compound & symmetry & system & functional & remark & result \\
\hline
HCO(ads) → CO(ads) + H(ads) on the Ru(10-11) surface & - & - & RPBE//rev-vdW-DF2 & - & activation energy from the adsorbed reactant 0.52 eV \\
bulk Ir & Fm-3m & etch reaction Ir(s) + Hacac(g) → Ir(acac)(g) + 0.5 H2(g) & r2SCAN+rVV10 & - & overall energy of reaction per atom etched 5.80 eV \\
the aqueous cleavage of the Sn-O bond of Sn(OH)3-OSn(OH)3 (a cluster model of SnO2) by acetic acid & - & 3 further explicit waters, etchant at 1 mol/L, an alternative to the lowest path found, a path on which the metal first binds the new group & PBE0-D3(BJ)/SMD//B3LYP-D4 & this method missed its lab check; the metal has fewer neighbors than in many solids, so may react far more easily than its film; the metal may hold too few waters; ωB97M-V's barriers on metals are below measured ones; forms with a further bridge, which can be much lower, were left out & Gibbs free energy barrier at 25 °C (largest rise from the reactants or any preceding minimum) 46.9 kJ mol⁻¹ \\
single Pt-for-Al substitution in the surface plane of RhAl(110) with mixed Al/Rh termination & - & - & BEEF-vdW on rescaled rev-vdW-DF2 geometries & the same calculation in rev-vdW-DF2 missed its lab check on pure metals & substitution energy of Pt for Al relative to bulk Pt and bulk Al 1.72 eV; segregation energy E$_{seg}$ with respect to the same type of site at a depth of 4.3 Å (negative if this site is favoured) -0.90 eV \\
gaseous SbH2(vinyl) & - & name: dihydrido(vinyl)antimony & r2SCAN-D4//ωB97X-D3(BJ) & not checked against measurements & first vertical ionization energy 9.20 eV; adiabatic ionization energy (rearranged cation) 7.41 eV \\
polar o-phase (Pca21) Hf$_{0.5}$Zr$_{0.5}$O$_2$ (010) film with 6 layers of metal ions and vacuum on both sides & - & +3% in-plane biaxial strain, no adsorbates, polar axis along [001], Hf and Zr on alternating planes & HSE06 on r2SCAN+rVV10 geometries & not checked against measurements; the k-mesh can miss a band edge & EA (bulk band edge, mean of both faces) 3.10 eV \\
clean W(110) & - & ordered monolayer of the alkyne C12H5F17 (R-C≡CH → RCC* + ½ H2, R = 1H,1H,2H,2H-perfluorodecyl), molecular coverage 2.83 nm⁻², 1 per periodic cell & r2SCAN+rVV10 on rev-vdW-DF2 geometries & this kind of calculation missed its lab check; such changes were mostly too negative & WF shift vs. uncoated substrate 0.25 eV \\
α-alumina & - & As replacing Al, charge -1, spin 1/2, about C3 symmetry, nucleus: O with 3 Al at 1.82 to 1.92 Å and 1 As at 1.98 Å, 1.98 Å from the atom with the most spin, mean of 3 alike & r2SCAN on HSE06 geometries & in a test radical the isotropic part was over 25% off the all-electron value & a$_{iso}$(¹⁷O) 0.51 MHz; anisotropic ¹⁷O hyperfine coupling constant b (A∥ = a + 2b) -5.01 MHz \\
a-In–Ga–Zn–O with cation ratio In:Ga:Zn = 5:1:6 & - & O atom (bonded to 2 In, 1 Ga and 1 Zn at 1.92 to 2.25 Å), quenched sample no. 2, free of defects & LAK on r2SCAN geometries & such values missed their lab check; a learned potential made the glass; the sign means little, as η is near 1 & ¹⁷O C_Q -2.72 MHz \\
AlI$_2$(ads) → AlI(ads) + I(ads) on the Mo(321) surface & - & - & harmonic transition-state theory on RPBE//rev-vdW-DF2 & no saddle, as the path falls straight to the products & lg(k$_{rev}$/s⁻¹) at 300 °C, site-normalised, unit coverages -0.8 \\
adsorbed HfCl$_4$ on amorphous Ta$_2$O$_5$ at an OH coverage of 4.7 groups per nm² & - & adsorbed as the whole molecule, 0.79 per square nanometre & r2SCAN+rVV10 & distant slab atoms move, so it may depend on the cell's size; one small patch, and a learned potential made the glass; the surface is metastable, as it has a lower form & Q$_{Bader}$(adsorbate), net -0.06 e; vacuum level shift upon adsorption 1.47 eV \\
β-Si3N4(0001) with 6.0 Si-H and 6.0 NH per nm² & - & reaction N-H* + HfCl4 → N-HfCl3* + HCl, 1.50 nm² cell & optB88-vdW//r2SCAN+rVV10 & not checked against measurements & energy of the separated products relative to the separated reactants 0.22 eV \\
amorphous SiCN:H with a hydrogen content of 21 at.% (simulation cell Si$_{46}$N$_{32}$C$_{26}$H$_{28}$) & - & reaction Si-N + NH3 → Si-NH2 + H-N of one molecule with one Si-N bond, at one 1.79 Å bond picked for a low transition state and for a low product, with the attacked Si bonded to 1 H and 3 N, and the leaving N to 3 Si at angles of 89° and 120° to the bond, in the product & r2SCAN+rVV10 & the glass is a bond-switching model; the molecule falls apart with next to no barrier & Si–N distance (attacked atom to leaving atom) 3.57 Å; Si···N separation of the attacked centre and the guest molecule's N 1.74 Å; N(molecule)–H(transferred) distance 3.96 Å; N(leaving)–H(transferred) distance 1.03 Å \\
a-In–Ga–Zn–O with cation ratio In:Ga:Zn = 2:1:3 & - & O atom (bonded to 1 In, 1 Ga and 2 Zn; 3.05 Å from the defect) at interstitial H (charge -1; as a hydroxyl; nearest metals Zn at 2.4 Å, Zn at 2.5 Å, In at 2.6 Å, In at 2.6 Å and In at 2.7 Å) & DFT (r2SCAN) & such values missed their lab check; a learned potential made the glass; metals trap two of the electrons, and in HSE06 such forms are almost never as stable as charge +1; includes a lasting rearrangement of the glass & ¹⁷O C_Q 3.36 MHz; EFG asymmetry parameter η 0.71 \\
gaseous SnF4(NHMe2) & - & name: (dimethylamine)tetrafluorotin & ωB97X-D3(BJ) & - & maximum F-Sn-N angle 179 degrees \\
hydroxylated monoclinic HfO2(-111), with 2.3 terminal OH and 2.3 bridging OH per nm² & - & reaction O-H* + SiMe3(OEt) → O-SiMe3* + EtOH (first ligand exchange), 1.31 nm² cell & rev-vdW-DF2//r2SCAN+rVV10 & r2SCAN+rVV10 missed its lab check on barriers; a higher saddle may lie on the way; other bonds change too & E$_a$ from an intermediate 0.80 eV; ΔE‡ measured from the infinitely separated reactants -0.29 eV; reverse activation energy from an intermediate 0.69 eV; overall energy barrier including desorption (largest rise from any state to a later one) 0.89 eV \\
elementary step Al(CH$_3$)Cl* → AlCl* + CH$_3$* on Al$_3$Sc(111) with mixed Al/Sc termination & - & - & harmonic transition-state theory on rev-vdW-DF2 & this method missed its lab check on barriers & lg(k$_{fwd}$/s⁻¹) at 200 °C 0.3; lg(k$_{fwd}$/s⁻¹) at 300 °C 2.3; lg(k$_{fwd}$/s⁻¹) at 400 °C 3.8; lg(k$_{rev}$/s⁻¹) at 300 °C, site-normalised, unit coverages 6.1 \\
gaseous Ru(NMe2) & - & name: (dimethylamido)ruthenium & CCSD(T)//ωB97X-D3(BJ) & not checked against measurements & EA_vert 0.78 eV; adiabatic electron affinity 0.81 eV; anion VDE 0.81 eV \\
InF$_3$(01-12) slab & - & reaction In* + 3 F* + Hhfac(g) → In vacancy + InF2(hfac)(g) + HF(g) at a top In atom (originally bonded to 6 F), 1.17 nm² surface cell & RPBE//r2SCAN+rVV10 & r2SCAN+rVV10 missed its lab check on which materials etch & overall energy of reaction per atom etched 2.85 eV \\
gas-phase reaction GaMe3 + HF → GaMe2F + CH4 & - & - & r2SCAN-D4//PBE0-D3(BJ) & - & heat of reaction at 298 K (ΔH, negative if exothermic) -131.9 kJ mol⁻¹ \\
wurtzite Al$_{0.75}$Sc$_{0.25}$N alloyed with La at 2.08% of the cation sites & - & stress-free, Al$_{35}$Sc$_{12}$LaN$_{48}$ SQS supercell, one configuration & HSE06 on r2SCAN+rVV10 geometries & this method missed its lab check & calculated VBM–CBM gap (counting any defect levels) 4.51 eV \\
indium phosphide (InP) & F-43m & glide on (001) with slip vector 1/2[110], interplanar spacing 1.48 Å at the slip plane & PBEsol on r2SCAN geometries & not checked against measurements & unstable stacking fault energy γ$_{usf}$ with relaxation only normal to the slip plane 1705 mJ/m² \\
electron-impact fragmentation of Fe(NO)$_2$ gas into the positive ion Fe(NO)⁺ and the negative ion NO⁻ & - & - & B2GP-PLYP-D3(BJ)//ωB97X-D3(BJ) & not checked against measurements & thermochemical threshold E$_{th}$(0 K) 9.36 eV \\
wurtzite ZnO alloyed with Ca at 4.17% of the cation sites & - & stress-free, Zn$_{46}$Ca$_2$O$_{48}$ SQS supercell, one configuration & r2SCAN+rVV10 & - & unit-cell volume per cation site 23.77 Å3; c/a ratio 1.604; average internal parameter u 0.3810 \\